Compound & Space group & System & Functional & Remark & Result \\
\hline
Mg$_{8}$Ag$_{2}$In & Imm2, no. 44 & indium-site cadmium, 1-in-4 replacement & hybrid DFT (HSE06) & - & ΔE$_{sub}$ 0.1 eV \\
ScAl$_{5}$As$_{5}$Se & P1, no. 1 & - & DFT (PBEsol) & - & bulk elastic modulus 88 GPa \\
Cd4S3Te & Cm & - & r²SCAN+rVV10 & - & effective mass of electrons 0.13 m₀ \\
SrSnS$_{2}$F & P4/nmm, no. 129 & neutral sulfur on the tin site, 40-atom host supercell, chemical potentials taken from the elemental phases & PBEsol+D3(BJ) & doubtful: it includes the strain energy of another functional's geometry & formation enthalpy 1.8 eV \\